According to r2SCAN ΔSCF on r2SCAN+rVV10 geometries, a surface Hf atom (bonded to 5 O, and to Cl of the adsorbate; 0.9 Å below the adsorbate-free surface's top heavy atom; Hf-O 1.93 to 2.18 Å, Hf-adsorbate Cl 2.79 Å) beside reacted Si2Cl6 (split into Cl4Si2 (on O) and 2 × Cl (on Hf)) on clean m-HfO₂(001) (adsorbed at an areal density of 0.95/nm²) (remark: its lab check passed, but had no case like this; the surface is metastable, as it has a lower form; other products may be lower; less sure for a transition metal in a compound) has a ΔBE(Hf 4f7/2) vs. the substrate peak of 0.18 eV, an initial-state contribution to the substrate-referenced hafnium 4f7/2 binding-energy shift of 0.10 eV and a final-state contribution to the Hf 4f7/2 core-level shift relative to the substrate peak of 0.08 eV.